Computed values

[r2SCAN0] Y2Sc2AlInN6 (P2/m) (remark: doubtful: it includes the strain energy of another functional's geometry): energy of mixing from YScInN3 and YScAlN3 in the P2/m structure = 55.59 meV/atom